| Formula | Case | Theory | Wiberg bond order (WBO) of the tungsten–oxygen bond to the leaving group | IAO atomic charge at the W centre [e] | IAO atomic charge on the departing O atom [e] | WBI(W–F, new bond) |
|---|---|---|---|---|---|---|
| the second intermediate in the aqueous cleavage of the W-O bond of WO2(OH)-OWO2OH (a cluster model of WO3) by F⁻ | 4 further explicit waters, etchant at 1 mol/L, a path on which the metal first binds the new group; at this point: with the bond whole and a new group other than water on the metal | ωB97M-V/SMD//B3LYP-D4 | 0.34 | 2.10 | -0.88 | 0.55 |